When trigonal LaYO3 (P-3m1, no. 164) (2 + 2 superlattice) is calculated with PBE0@PBE (remark: doubtful), the calculated band gap is 6.45 eV. When a sheet of InGaSTe (two layers, turned 180°, S over Te) is calculated with r2SCAN+D3(BJ)-ATM, the calculated band gap is 1.37 eV. We ran PBE on hexagonal HfTaN2 (P-6m2, no. 187) and found that its calculated band gap is 0.00 eV. We ran LDA on a two-dimensional structure of PbI2 (two layers, parallel, I over I) and found that its calculated band gap is 2.21 eV. We ran GW (G0W0 from PBE) on trigonal W2Se3Te (P3m1, no. 156) (remark: doubtful) and found that its calculated band gap is 0.97 eV. When monoclinic Sn2Ge2SSe3 (Pm, no. 6) (2 + 2 superlattice) is calculated with HSE06, the calculated band gap is 0.95 eV. We ran LDA on a sheet of TaSSe (two layers, parallel, Se over S) and found that its calculated band gap is 0.00 eV. When monoclinic CdMg3Se4 (Cm, no. 8) is calculated with HSE06@PBE, the calculated band gap is 2.83 eV.